Computed values

| Compound | Symmetry | Method | Result |
|---|---|---|---|
| C7H17EuO11 | P-1 | HSE06 | calculated VBM–CBM gap 3.17 eV |
| Pd6Ge2Si | P-62m | r2SCAN | avg. Bader charge (Pd) -0.28 e; avg. Bader charge (Ge) 0.41 e; avg. Bader charge (Si) 0.87 e |
| Cr3Ir5 | Cmmm | r2SCAN | shortest Cr–Ir bond length 2.67 Å; dNN(Ir–Ir) 2.68 Å |
| YPd2Zn2 | I4/mmm | r2SCAN | interband ε2 at 0.5 eV 51; interband ε2 at 0.75 eV 54; interband ε2 at 1 eV 58; interband ε2 at 1.25 eV 27; interband ε2 at 1.5 eV 17; interband ε2 at 2 eV 9.5 |
| LaAgIn | P-62m | r2SCAN | occupation n_5s per In atom 1.2; occupied In 5s band center relative to the Fermi level -5.54 eV; occupation n_5p per In atom 2.3; occupied In 5p band center relative to the Fermi level -2.02 eV |
| LaCrAsO | P4/nmm | r2SCAN | enthalpy of formation -2.03 eV atom⁻¹ |
| Ca2PdCuP2 | P-6m2 | r2SCAN | V/N 19.2 Å³ per atom |
| barium zinc divanadate | P2_1/c | r²SCAN shifted to the HSE06 gap | n(0) 2.00; ε_inf 3.98; real refractive index (589 nm) 2.05; long-wavelength birefringence 0.092; birefringence (λ = 589 nm) 0.107; νd 27 |